According to DFT (PBEsol), the band of the Si-O stretch of O bonded to Hf and Si (mixed with the O-C stretch of CH3 bonded to O; one mode per cell) at the reacting site after the step O-H* + Hf(OMe)4 → O-Hf(OMe)3* + MeOH on α-cristobalite SiO2(101) with 4.9 single silanols per nm² (1.6 nm² cell) (remark: not checked against measurements; the product may have lower forms) has an infrared intensity per cell for polarization perpendicular to the surface of 560 km/mol.